Computed values

- calcium-doped tetragonal HfO2 (space group P42/nmc) with Ca on 3.12% of its cation sites and compensating vacancies on 1.56% of its O sites, on a (111) polar-phase template at +2% epitaxial strain, in its own energetically favored orientation, one Hf31CaO63 quasirandom configuration: r2SCAN meta-GGA (remark: not checked against measurements; the tetragonal cell is distorted, and is tetragonal only on average) shortest pseudocubic lattice parameter 5.097 angstrom, intermediate pseudocubic lattice parameter 5.105 angstrom, largest pseudocubic lattice parameter 5.224 angstrom
- Ba/Mo co-doped tetragonal HfO2 (P42/nmc) with 6.25% Ba and 6.25% Mo on the cation sites, unstressed, disorder represented by a single Hf28Ba2Mo2O64 quasirandom cell: HSE06 hybrid DFT (remark: not checked against measurements; the tetragonal cell is distorted, and is tetragonal only on average) shortest pseudocubic lattice parameter 5.130 angstrom, intermediate pseudocubic lattice parameter 5.154 angstrom, largest pseudocubic lattice parameter 5.229 angstrom
- antipolar o-ZrO2 (Pbca) with 6.25% Sc cation substitution compensated by 1.56% vacancies on the O sublattice, on a (001) polar-phase template at 0% epitaxial strain, in its own energetically favored orientation, one Zr30Sc2O63 quasirandom configuration: DFT-LDA (remark: not checked against measurements) shortest pseudocubic lattice parameter 4.996 angstrom, intermediate pseudocubic lattice parameter 5.015 angstrom, largest pseudocubic lattice parameter 5.201 angstrom
- non-polar orthorhombic (Pbcn) HfO2 with Ce on 6.25% of the cation sites, with the dopants filling adjacent cation planes in turn, normal to the polar phase's b axis, Hf30Ce2O64 periodic cell, no epitaxial constraint, relaxed lattice: DFT-LDA shortest pseudocubic lattice parameter 4.935 angstrom, intermediate pseudocubic lattice parameter 5.149 angstrom, largest pseudocubic lattice parameter 5.598 angstrom
- orthorhombic Hf0.5Zr0.5O2 (Pbcn, nonpolar) doped with 6.25 cation% Ta and 3.12 anion% N, unstressed, disorder represented by a single Hf15Zr15Ta2O62N2 quasirandom cell: r2SCAN+rVV10 (remark: not checked against measurements) shortest pseudocubic lattice parameter 4.944 angstrom, intermediate pseudocubic lattice parameter 5.193 angstrom, largest pseudocubic lattice parameter 5.687 angstrom
- barium-doped tetragonal HfO2 (space group P42/nmc) with Ba on 3.12% of its cation sites and compensating vacancies on 1.56% of its O sites, on a (111) polar-phase template at -2% epitaxial strain, in its own energetically favored orientation, one Hf31BaO63 quasirandom configuration: r2SCAN meta-GGA (remark: not checked against measurements; the tetragonal cell is distorted, and is tetragonal only on average) shortest pseudocubic lattice parameter 5.091 angstrom, intermediate pseudocubic lattice parameter 5.106 angstrom, largest pseudocubic lattice parameter 5.145 angstrom
- Ga/Nb co-doped tetragonal ZrO2 (P42/nmc) with 3.12% Ga and 3.12% Nb on the cation sites, unstressed, disorder represented by a single Zr30GaNbO64 quasirandom cell: DFT-LDA (remark: not checked against measurements) shortest pseudocubic lattice parameter 5.022 angstrom, intermediate pseudocubic lattice parameter 5.029 angstrom, largest pseudocubic lattice parameter 5.109 angstrom
- ZrO2:Al,F (P21/c monoclinic) with 12.5% cation-site Al and 6.25% anion-site F, unstressed, disorder represented by a single Zr28Al4O60F4 quasirandom cell: r2SCAN meta-GGA (remark: not checked against measurements) shortest pseudocubic lattice parameter 5.109 angstrom, intermediate pseudocubic lattice parameter 5.129 angstrom, largest pseudocubic lattice parameter 5.365 angstrom
- ZrO2:Al,F (P21/c monoclinic) with 3.12% cation-site Al and 1.56% anion-site F, unstressed, disorder represented by a single Zr31AlO63F quasirandom cell: DFT-LDA (remark: not checked against measurements) shortest pseudocubic lattice parameter 5.082 angstrom, intermediate pseudocubic lattice parameter 5.159 angstrom, largest pseudocubic lattice parameter 5.253 angstrom
- Hf0.5Zr0.5O2, o-phase, Pbca, antipolar, on a (001) polar-phase template at 0% epitaxial strain, in its own energetically favored orientation, one Hf16Zr16O64 quasirandom configuration: r2SCAN+rVV10 (remark: not checked against measurements) shortest pseudocubic lattice parameter 5.017 angstrom, intermediate pseudocubic lattice parameter 5.040 angstrom, largest pseudocubic lattice parameter 5.250 angstrom
- antipolar orthorhombic (Pbca) ZrO2 with Al on 6.25% of the cation sites and compensating vacancies on 1.56% of the O sites, clamped to the polar phase's (001) plane at +2% biaxial strain, in its own lowest orientation, one quasi-random Zr30Al2O63 cell: DFT (PBEsol) (remark: not checked against measurements) shortest pseudocubic lattice parameter 4.926 angstrom, intermediate pseudocubic lattice parameter 5.134 angstrom, largest pseudocubic lattice parameter 5.345 angstrom
- tetragonal (P42/nmc) ZrO2 with Dy on 18.8% of the cation sites and compensating vacancies on 4.69% of the O sites, stress-free, one quasi-random Zr26Dy6O61 cell: r2SCAN meta-GGA (remark: not checked against measurements; the tetragonal cell has distorted in this method; nearer to cubic than to tetragonal) shortest pseudocubic lattice parameter 5.162 angstrom, intermediate pseudocubic lattice parameter 5.166 angstrom, largest pseudocubic lattice parameter 5.169 angstrom
- antipolar orthorhombic HfO2 (Pbca) with 3.12% of the cations replaced by Gd and 1.56% of the anions by F, unstressed, disorder represented by a single Hf31GdO63F quasirandom cell: DFT (PBEsol) (remark: not checked against measurements) shortest pseudocubic lattice parameter 5.004 angstrom, intermediate pseudocubic lattice parameter 5.061 angstrom, largest pseudocubic lattice parameter 5.228 angstrom
- antipolar orthorhombic (Pbca) HfO2, clamped to the polar phase's (101) plane at -1% biaxial strain, in its own lowest orientation: r2SCAN+rVV10 (remark: not checked against measurements) shortest pseudocubic lattice parameter 4.968 angstrom, intermediate pseudocubic lattice parameter 5.038 angstrom, largest pseudocubic lattice parameter 5.212 angstrom
- erbium-doped tetragonal ZrO2 (space group P42/nmc) with Er on 6.25% of its cation sites and compensating vacancies on 1.56% of its O sites, unstressed, disorder represented by a single Zr30Er2O63 quasirandom cell: r2SCAN meta-GGA (remark: not checked against measurements) shortest pseudocubic lattice parameter 5.107 angstrom, intermediate pseudocubic lattice parameter 5.113 angstrom, largest pseudocubic lattice parameter 5.205 angstrom
- zinc-doped tetragonal Hf0.5Zr0.5O2 (space group P42/nmc) with Zn on 3.12% of its cation sites and compensating vacancies on 1.56% of its O sites, on a (001) polar-phase template at -2% epitaxial strain, in its own energetically favored orientation, one Zr16Hf15ZnO63 quasirandom configuration: r2SCAN meta-GGA (remark: not checked against measurements; the tetragonal cell is distorted, and is tetragonal only on average) shortest pseudocubic lattice parameter 4.948 angstrom, intermediate pseudocubic lattice parameter 5.155 angstrom, largest pseudocubic lattice parameter 5.268 angstrom
- monoclinic (P21/c) ZrO2 with La on 12.5% and Ti on 6.25% of cation sites and compensating vacancies on 3.12% of O sites, unstressed, disorder represented by a single Zr26La4Ti2O62 quasirandom cell: r2SCAN+rVV10 (remark: not checked against measurements) shortest pseudocubic lattice parameter 5.181 angstrom, intermediate pseudocubic lattice parameter 5.231 angstrom, largest pseudocubic lattice parameter 5.359 angstrom
- m-phase Hf0.5Zr0.5O2 (P21/c) with a titanium content of 6.25% of all cations, on a (001) polar-phase template at 0% epitaxial strain, in its own energetically favored orientation, one Hf15Zr15Ti2O64 quasirandom configuration: r2SCAN meta-GGA (remark: not checked against measurements) shortest pseudocubic lattice parameter 5.031 angstrom, intermediate pseudocubic lattice parameter 5.265 angstrom, largest pseudocubic lattice parameter 5.275 angstrom
- tetragonal HfO2 in P42/nmc with La at 3.12% and Al at 3.12% of the cation sites and O vacancies at 1.56% of the O sites for charge neutrality, unstressed, disorder represented by a single Hf30LaAlO63 quasirandom cell: r2SCAN+rVV10 (remark: not checked against measurements; the tetragonal cell is distorted, and is tetragonal only on average) shortest pseudocubic lattice parameter 5.073 angstrom, intermediate pseudocubic lattice parameter 5.096 angstrom, largest pseudocubic lattice parameter 5.109 angstrom
- tetragonal Hf0.5Zr0.5O2 in P42/nmc with La at 12.5% and Si at 6.25% of the cation sites and O vacancies at 3.12% of the O sites for charge neutrality, unstressed, disorder represented by a single Hf13Zr13La4Si2O62 quasirandom cell: HSE06 hybrid DFT (remark: not checked against measurements; the tetragonal cell is distorted, and is tetragonal only on average) shortest pseudocubic lattice parameter 5.142 angstrom, intermediate pseudocubic lattice parameter 5.194 angstrom, largest pseudocubic lattice parameter 5.198 angstrom
- monoclinic (P21/c) HfO2 with Ce on 12.5% of the cation sites, stress-free, one quasi-random Hf28Ce4O64 cell: HSE06 hybrid DFT (remark: not checked against measurements) shortest pseudocubic lattice parameter 5.188 angstrom, intermediate pseudocubic lattice parameter 5.202 angstrom, largest pseudocubic lattice parameter 5.363 angstrom
- orthorhombic antipolar HfO2 (space group No. 61, Pbca) containing aluminum on 3.12% and tantalum on 3.12% of its cation sites, unstressed, disorder represented by a single Hf30AlTaO64 quasirandom cell: r2SCAN+rVV10 (remark: not checked against measurements) shortest pseudocubic lattice parameter 4.979 angstrom, intermediate pseudocubic lattice parameter 5.035 angstrom, largest pseudocubic lattice parameter 5.201 angstrom
- vacancy-compensated P21/c ZrO2 with 6.25 cation% Sr and 3.12% of the O sites empty (dopants filling adjacent cation layers in sequence, layer normal along c of the polar phase), Zr30Sr2O62 periodic cell, no epitaxial constraint, relaxed lattice: r2SCAN+rVV10 (remark: not checked against measurements) shortest pseudocubic lattice parameter 5.177 angstrom, intermediate pseudocubic lattice parameter 5.232 angstrom, largest pseudocubic lattice parameter 5.313 angstrom
- tetragonal (P42/nmc) Hf0.5Zr0.5O2 doped with 3.12 at.% Te (cation basis), unstressed, disorder represented by a single Zr16Hf15TeO64 quasirandom cell: DFT-LDA (remark: not checked against measurements) shortest pseudocubic lattice parameter 5.026 angstrom, intermediate pseudocubic lattice parameter 5.027 angstrom, largest pseudocubic lattice parameter 5.113 angstrom